Computed values

Within PBEsol, tetragonal BaCuAsS₄ (I-4) is found to have an elastic constant C13 of 25.57 GPa, an elastic constant C33 of 32.46 GPa, an elastic constant C44 of 12.67 GPa and a Poisson's ratio (Hill average) of 0.320.
Within r²SCAN, the tetragonal Sc₃PtNi₂ (110) surface (P4/mmm) (9.0 Å film) is found to have a density of states within about 0.2 eV of the Fermi level of 0.534 states/eV per atom.
Within MS2, monoclinic HfS₂Cl₂ (C2/m) is found to have a hole mass (harmonic mean over directions) of 2.741 m_e.
A neutral v_{Cu} center (site 3 of 3) in monoclinic TiCu₃O₄ (P2/m) (32-atom cell, from the pure elements) was studied in r²SCAN, where its defect formation energy equals 1.0 eV.
Within HSE06, the monoclinic SbP₅ (001) surface (P2₁/m) (5.4 Å film) is found to have an ionization potential of 5.4 eV.
A neutral v_{Se} center (site 4 of 5) in trigonal ZrSn₄Se₁₀ (P-3m1) (45-atom cell, from the pure elements) was studied in HSE06+D3(BJ) (remark: doubtful: it includes the strain energy of another functional's geometry), where its defect formation energy equals 1.6 eV.
Within r2SCAN+SOC, a Si_{Ge} center (9-fold site) in orthorhombic Pd₃Ni₄Ge₄ (Imm2) (1 in 12) is found to have a density of states within about 0.4 eV of the Fermi level of 0.399 states/eV per atom.
A Mn_{Cu} center in hexagonal LaNi₄Cu (P-6m2) (1 in 6) was studied in PBEsol, where its density of states within about 0.4 eV of the Fermi level equals 0.971 states/eV per atom, its spin polarisation near the Fermi level equals -14.08 %, its net spin moment of the cell equals 7.216 μB and its largest spin moment on one atom equals 3.203 μB.